Computed values

| formula | system | functional | remark | result |
|---|---|---|---|---|
| gaseous La(guan)3 | guan: N,N'-diisopropyl-2-dimethylamidoguanidinato | PBE0-D3(BJ) | - | total dipole moment 0.00 D; ε_HOMO -5.56 eV; theoretical HOMO–LUMO gap 5.30 eV; E_ZPVE 2277.3 kJ mol⁻¹; molar entropy under standard conditions of pressure, 298 K 1110 J/(mol K); harmonic wavenumber of the strongest infrared band 1553 cm⁻¹ |
| free pair of neutral carbon and iron atoms | lowest state found, positive when the dipole vector (− to +) points toward Fe | scalar-relativistic r2SCAN | - | dipole moment at R = 0.35 Å -3.61 D; dipole moment at R = 0.4 Å -4.07 D; dipole moment at R = 0.45 Å -1.71 D; dipole moment at R = 0.5 Å -2.03 D; dipole moment at R = 0.6 Å -1.76 D; dipole moment at R = 0.7 Å -0.05 D |
| gaseous ZnCl(NC4H8) | name: chloro(pyrrolidino)zinc | ωB97M-V without VV10//ωB97X-D3(BJ) | - | total dipole moment 2.33 D |
| gaseous MoOCl3 | - | PBE0-D3(BJ) | - | permanent electric dipole moment 0.85 D; ε_HOMO -7.22 eV; theoretical HOMO-LUMO gap 2.99 eV; zero-point energy, E_ZPE 18.0 kJ mol⁻¹; molar entropy in the standard state at 298 K 374 J/(mol K) |
| free pair of neutral rubidium and platinum atoms | lowest state found, positive when the dipole vector (− to +) points toward Pt | scalar-relativistic r2SCAN | - | dipole moment at R = 1.4 Å -3.60 D; dipole moment at R = 1.5 Å -4.03 D; dipole moment at R = 1.6 Å -4.46 D; dipole moment at R = 1.8 Å -5.25 D; dipole moment at R = 2 Å -5.96 D; dipole moment at R = 2.2 Å -6.64 D |
| gaseous Si(CH3)2(OC6H5)(N(CH3)2) | - | ωB97X-D3(BJ) | - | permanent dipole moment 1.40 D |
| gaseous LaCp2(SH) | - | PBE0-D3(BJ) | - | total dipole moment 3.89 D; ε_HOMO -6.49 eV; theoretical HOMO–LUMO gap 4.90 eV; E_ZPVE 460.0 kJ mol⁻¹; molar entropy under standard conditions of pressure, 298 K 489 J/(mol K); harmonic wavenumber of the strongest infrared band 790 cm⁻¹ |
| gaseous Al(SiH2CH3)(CH3)2 | - | ωB97X-D3(BJ) | - | permanent dipole moment 1.08 D |
| gaseous Mg(C5Me5)2 | from the crystal with space group P21/c, 6 formula units per primitive cell | rev-vdW-DF2 | - | total dipole moment 0.00 D; mean r(Mg–C) 2.306 Å |
| gaseous AsH2(NH2) | name: aminoarsine | ωB97M-V without VV10//ωB97X-D3(BJ) | - | total dipole moment 1.17 D |
| free pair of neutral aluminum and tellurium atoms | lowest state found, positive when the dipole vector (− to +) points toward Te | scalar-relativistic r2SCAN | - | dipole moment at R = 0.5 Å -0.33 D; dipole moment at R = 0.6 Å 2.66 D; dipole moment at R = 0.7 Å 2.32 D; dipole moment at R = 0.8 Å 2.65 D; dipole moment at R = 0.9 Å 2.10 D; dipole moment at R = 1 Å 1.62 D |
| an isolated pair of neutral Y and W atoms | lowest electronic state found, positive if the W end is positive | scalar-relativistic r2SCAN | - | dipole moment at R = 0.35 Å -1.76 D; dipole moment at R = 0.4 Å -0.05 D; dipole moment at R = 0.45 Å -1.64 D; dipole moment at R = 0.5 Å -0.52 D; dipole moment at R = 0.6 Å 1.05 D; dipole moment at R = 0.7 Å 0.92 D |
| an isolated pair of neutral Mo and Ir atoms | lowest electronic state found, positive if the Ir end is positive | scalar-relativistic r2SCAN | - | dipole moment at R = 1.4 Å -0.47 D; dipole moment at R = 1.5 Å -0.48 D; dipole moment at R = 1.6 Å -0.56 D; dipole moment at R = 1.8 Å -1.05 D; dipole moment at R = 2 Å -1.92 D |
| gaseous GaMe2(OMe) | - | PBE0-D3(BJ) | - | total dipole moment 1.65 D; ε_HOMO -7.46 eV; theoretical HOMO–LUMO gap 7.05 eV; E_ZPVE 297.1 kJ mol⁻¹; molar entropy under standard conditions of pressure, 298 K 392 J/(mol K); harmonic wavenumber of the strongest infrared band 1135 cm⁻¹ |
| gaseous SiH2BrSiBr3 | - | ωB97X-D3(BJ) | - | permanent dipole moment 1.17 D |
| gaseous LaCl | - | PBE0-D3(BJ) | a ground state's spin is unsure | total dipole moment 3.88 D; ε_HOMO -4.20 eV; theoretical HOMO–LUMO gap 2.44 eV; E_ZPVE 2.0 kJ mol⁻¹; molar entropy under standard conditions of pressure, 298 K 257 J/(mol K); harmonic wavenumber of the strongest infrared band 327 cm⁻¹ |